DFT results

Formula & Symmetry & Method & Result \\
\hline
ScRhGe & P-62m & Meep, on r2SCAN & ER of the wire-grid polarizer (WGP) at 365 nm 29.4 dB; TM transmittance of the wire-grid polarizer at 365 nm 66 % \\
rhombohedral KRuF$_6$ & R$\bar{3}$m & r2SCAN & computed bandgap 2.27 eV \\
monoclinic Na$_2$CoGeO$_4$ & Pc & r2SCAN+U & D$_{calc}$ 3.75 g/cm3; formation energy ΔE$_{cp}$ relative to the most competing phases -14 meV per atom \\
monoclinic YVO$_2$(SeO$_3$)$_2$ & P2$_1$/c & r2SCAN & shear modulus G 20 GPa; modulus of elasticity 50 GPa \\